DFT results

Within DFT-r2SCAN, a dilute Mg dopant in AlB2-type yttrium disilicide (remark: it replaces Si) is found to have an enthalpy of solution at saturation of 0.40 eV, a volume change of 10.2 Å³ per solute atom and a strongest solute–vacancy binding energy among neighboring sites of 0.02 eV.